A surface Hf atom (bonded to 5 O, and to As of the adsorbate; 0.9 Å below the adsorbate-free surface's top heavy atom) beside intact adsorbed AsH3 on clean monoclinic HfO2(001) surface (coverage = 0.95/nm2) was studied in PBEsol ΔSCF on r²SCAN+rVV10 geometries (remark: its lab check passed, but had no case like this; the surface is metastable, as it has a lower form; less sure for a transition metal in a compound), where its Hf 4f7/2 relative binding energy (substrate line set to zero) equals -0.03 eV.
an As vacancy near the interface of pseudomorphic In0.5Al0.5As on In0.5Ga0.5As(001) (8.1 Å into the In0.5Al0.5As from interface 2, at a site bonded to 2 Al + 2 In) was studied in r2SCAN meta-GGA (remark: one site in one model; one charge is only metastable; the defect moves or rebonds away from this site; not converged with the cell's size; the same calculation in HSE06 missed its lab check), where its (-1/-3) charge transition level above the VBM of In0.5Ga0.5As equals 0.95 eV.
Within harmonic transition-state theory on optB88-vdW//rev-vdW-DF2, the reaction CCCHCO* → CHCC* + CO* on Ir(100) (remark: the same calculation in rev-vdW-DF2 missed its lab check on barriers) is found to have a log10 of the rate constant of the forward reaction in s⁻¹ at 200 °C of 5.6, a log10 of the rate constant of the forward reaction in s⁻¹ at 300 °C of 7.0, a log10 of the rate constant of the forward reaction in s⁻¹ at 400 °C of 8.0 and a log₁₀(k_−1/s⁻¹), reverse step, per site with θ = 1 for each reacting adsorbate, T = 300 °C of 2.2.
the Si-terminated IrSi(011) surface with one Si atom at 2.7 Å depth replaced by H (c > a > b cell setting) was studied in r²SCAN+rVV10 on rescaled rev-vdW-DF2 geometries (remark: the same calculation in rev-vdW-DF2 missed its lab check on pure metals), where its E_sub(H_Si), references ½ H2 gas and solid Si equals 2.96 eV.
Within r2SCAN meta-GGA, Bi incorporated on the In sublattice in bixbyite indium oxide (In site with C2 symmetry, charge state +2) is found to have an off-center displacement of Bi of 0.03 Å.
Within harmonic transition-state theory on optB88-vdW//rev-vdW-DF2, NiCl2* → NiCl* + Cl* on Ni/Si-terminated NiSi(111) with 6.9 Cl per nm² already adsorbed (simulation cell of 1.16 nm² in the surface plane) (remark: the same calculation in rev-vdW-DF2 missed its lab check on clean surfaces' barriers; the saddle has no imaginary mode on a rigid slab; the layer rearranges into a higher form than its reference, and a lower one may exist) is found to have a log10(sr) at 300 °C, with sr the reactive sticking coefficient without blocking by the layer of 0.0.
Within r²SCAN on HSE06 geometries, the complex formed by Mn incorporated on the Ga sublattice and Al incorporated on the Ga sublattice in gallium nitride (charge -1, spin 5/2, about C1 symmetry, nucleus: Ga with 4 N at 1.90 to 1.96 Å, 3.18 Å from the atom with the most spin) (remark: the isotropic part lacks core polarization; in a test radical the isotropic part was over 25% off the all-electron value) is found to have an A_iso(⁶⁹Ga) of 10.4 MHz and an axial hyperfine coupling constant b of ⁶⁹Ga (with A∥ = a + 2b) of 0.53 MHz.
Within transition-state theory on PBEsol with r²SCAN+rVV10's prefactor, the Ni monomer at an A step (square microfacet) on Ag(111) (remark: the same calculation in r2SCAN+rVV10 missed its lab check on barriers; functionals disagree on its spin; the prefactor is assumed, and may be tenfold off) is found to have a kex,down per path (T = 25 °C) of 6.5e+08 s⁻¹, a kex,down per path (T = 100 °C) of 3.3e+09 s⁻¹, a kex,down per path (T = 250 °C) of 2.1e+10 s⁻¹ and a kex,down per path (T = 400 °C) of 5.8e+10 s⁻¹.
Within r²SCAN+rVV10, a Si atom (bonded to 4 O) of intact adsorbed Si(OEt)4 on (110) surface of molybdenum with a 2×1 superstructure of oxygen in threefold hollows at half-monolayer coverage (coverage = 0.89/nm2) (remark: at best metastable, as a reacted form is lower) is found to have a minimum Si–O bond length of 1.61 Å, a longest Si–O bond length of 1.67 Å and a z − z(top heavy atom of the adsorbate-free surface) of 2.3 Å.
Within binary-encounter-Bethe (BEB) theory on G0W0 levels//ωB97X-D3(BJ), gaseous GaH2(NEt2) (name: (diethylamido)dihydridogallium) (remark: not checked against measurements) is found to have an electron-impact total ionization cross section (TICS) at 70 eV of 18.2 Å², an electron-impact total ionization cross section (TICS) at 100 eV of 17.7 Å², an electron-impact total ionization cross section (TICS) at 200 eV of 14.2 Å², an electron-impact total ionization cross section (TICS) at 500 eV of 8.54 Å² and an electron-impact total ionization cross section (TICS) at 1000 eV of 5.27 Å².
Within transition-state theory on RPBE with r²SCAN+rVV10's prefactor, one adsorbed iridium atom at a step with a triangular microfacet (B type) on the (0001) surface of osmium (remark: the same calculation in r2SCAN+rVV10 missed its lab check on barriers) is found to have a ledge-diffusion hop rate per path along the step bottom at 25 °C of 0.048 s⁻¹, a ledge-diffusion hop rate per path along the step bottom at 100 °C of 21 s⁻¹, a ledge-diffusion hop rate per path along the step bottom at 250 °C of 22000 s⁻¹ and a ledge-diffusion hop rate per path along the step bottom at 400 °C of 1e+06 s⁻¹.
an intact Si-N bond near the interface of nitrided SiO2 on Si(110) (0.2 Å into the amorphous SiO2 from interface 1, total charge 0, reaction: Si-N + H2 → Si-H + H-N) was studied in r²SCAN + harmonic transition-state theory (remark: one path at one site in one model; may include a change elsewhere in the stack; only H's modes are counted; no tunnelling; not checked against measurements), where its deuterium kinetic isotope effect (kH/kD) on the forward rate constant at 125 °C equals 2.0, its deuterium kinetic isotope effect (kH/kD) on the forward rate constant at 400 °C equals 2.0, its reverse-rate isotope ratio, H over D, at T = 125 °C equals 3.5 and its reverse-rate isotope ratio, H over D, at T = 400 °C equals 2.4.
Within r²SCAN-D4/SMD//B3LYP-D4, the aqueous cleavage of the Si-O bond of Si(SiH3)3-OH (a cluster model of silicon) by acid hydrolysis with H3O⁺ (3 further explicit waters, etchant at 1 mol/L, associative path) (remark: this method missed its lab check; the change with temperature is unreliable; rough, as its top isn't a saddle; probably too high, as the hydronium must stay beside the bond) is found to have a log10 of the Eyring rate constant per bond (s⁻¹) at 80 °C and 1 M etchant of -0.8 and a log10 of the Eyring rate constant per bond (s⁻¹) at 160 °C and 1 M etchant of -0.1.
Within r2SCAN meta-GGA, RuSi in Pm-3m (under a constant hydrostatic pressure of 4 GPa, in shear on (110) along [001], other stresses relaxed, stress and strain counted from the hydrostatic state) (remark: past the first instability in r2SCAN) is found to have a volumetric strain at a shear strain of 14% of 1.6 %, a volumetric strain at a shear strain of 17.5% of 2.3 %, a volumetric strain at a shear strain of 21% of 3.2 %, a volumetric strain at a shear strain of 24.5% of 4.2 %, a volumetric strain at a shear strain of 28% of 5.1 % and a volumetric strain at a shear strain of 31.5% of 6.2 %.
The complex formed by the O vacancy and Sr incorporated on the Zr sublattice in monoclinic zirconia (charge -1, spin 1/2, on the O site with 3 Zr at a mean 2.09 Å, about C1 symmetry, nucleus: O with 4 Zr at 2.17 to 2.30 Å, 2.18 Å from the atom with the most spin) was studied in r²SCAN on HSE06 geometries, where its e²qQ/h for ¹⁷O equals -0.92 MHz and its Voronoi atomic spin population ρ equals 0.018 electrons.
A Zn atom (bonded to 4 O; 3.80 Å from the defect) at an O vacancy holding one H (charge +1; as H on metal; the missing O was bonded to 3 In and 1 Ga; nearest metals Ga at 1.8 Å, In at 2.2 Å, In at 2.5 Å, In at 2.8 Å and In at 3.6 Å) in amorphous multicomponent oxide with In, Ga and Zn cations in a mole ratio of 10:1:1 was studied in r2SCAN meta-GGA (remark: such values missed their lab check; a learned potential made the glass; the structure isn't a minimum in HSE06), where its zinc-67 quadrupolar coupling C_Q equals 26.8 MHz and its ηQ equals 0.71.